r²SCAN run on non-crystalline Ga2O3, Ga atom (bonded to 4 O; 2.07 Å from the defect) at an O vacancy (charge +2; the missing O was bonded to 3 Ga; nearest metals Ga at 1.9 Å, Ga at 2.1 Å, Ga at 2.4 Å, Ga at 3.5 Å and Ga at 3.5 Å) (remark: not checked against measurements; a learned potential made the glass; without the cell's charged background, about 0.2 eV higher per unit of positive charge; with the core hole its sign may differ) finished: initial-state Ga 1s binding-energy shift (relative to its element's mean in the defect-free film) = 0.46 eV, initial-state Ga 1s binding-energy shift (relative to the same atom without the defect) = 0.39 eV